an O vacancy in amorphous InGaZnO4 of low density (4.75 g/cm³), 168-atom sample no. 5 | r2SCAN + transition-state theory (remark: a learned potential made the glass; not checked against measurements; corrected for the glass's own relaxation) | log10 of the defect's diffusivity in cm²/s (at 100 °C, Fermi level at the conduction band minimum, with trapping at charge 0): -19.6 | log10 of the defect's diffusivity in cm²/s (at 200 °C, Fermi level at the conduction band minimum, with trapping at charge 0): -15.6 | log10 of the defect's diffusivity in cm²/s (at 300 °C, Fermi level at the conduction band minimum, with trapping at charge 0): -13.1 | log10 of the defect's diffusivity in cm²/s (at 400 °C, Fermi level at the conduction band minimum, with trapping at charge 0): -11.3